NiPS (space group P2_13) | TPSS | density of states within about 0.4 eV of the Fermi level: 0.518 states/eV per atom
HfZrC2 (space group R-3m), F_C, 1 of 14 replaced | r2SCAN | density of states within about 0.4 eV of the Fermi level: 0.177 states/eV per atom
Ag2NiSn (space group P4/nmm) | PBE | density of states within about 0.4 eV of the Fermi level: 0.466 states/eV per atom
CuZnSe2 (space group R3m), In_Cu, 1 of 7 replaced | SCAN | density of states within about 0.4 eV of the Fermi level: 0.423 states/eV per atom
Ta5NbN6 (space group P-62m) | PBEsol | density of states within about 0.4 eV of the Fermi level: 0.114 states/eV per atom
SnPtTe4 (space group P2/m), Pt_i[0], supercell of 24 atoms | PBEsol | density of states within about 0.4 eV of the Fermi level: 0.417 states/eV per atom
GeC3Si6 (space group Cm) | PBE+D3 | density of states within about 0.4 eV of the Fermi level: 0.121 states/eV per atom
LiMnAs (space group P4/nmm), V_Mn[0], supercell of 24 atoms | PBEsol | density of states within about 0.4 eV of the Fermi level: 0.506 states/eV per atom | spin polarisation near the Fermi level: 12.67 % | net spin moment of the cell: 10.58 μB | largest spin moment on one atom: 2.065 μB
fluorite-type PtAl2 (space group Fm-3m), neutral Pt vacancy, 48-atom cell | PBEsol | density of states within about 0.4 eV of the Fermi level: 0.381 states/eV per atom
MoGeSi (space group I4mm) | PBE | density of states within about 0.4 eV of the Fermi level: 0.175 states/eV per atom
CaNi2As2 (space group I4/mmm), P_As, 1 of 10 replaced | LDA | density of states within about 0.4 eV of the Fermi level: 0.543 states/eV per atom
Ag5Pb2O6 (space group P-31m), Ag_Pb[0], supercell of 26 atoms | SCAN | density of states within about 0.4 eV of the Fermi level: 0.189 states/eV per atom
ReMoO6, 2D form | RPBE (remark: doubtful) | density of states within about 0.4 eV of the Fermi level: 0.215 states/eV per atom
NbW2MoSe8 (space group P-6m2) | GFN1-xTB (tight binding) | density of states within about 0.4 eV of the Fermi level: 0.276 states/eV per atom
TaWMoAs2P (space group Cm) | PBE | density of states within about 0.4 eV of the Fermi level: 0.463 states/eV per atom | energy of mixing from TaWMoP3 and TaWMoAs3 in the Amm2 structure: 22.13 meV/atom
MoSiC2 (space group P6_3mc) | LDA | density of states within about 0.4 eV of the Fermi level: 0.511 states/eV per atom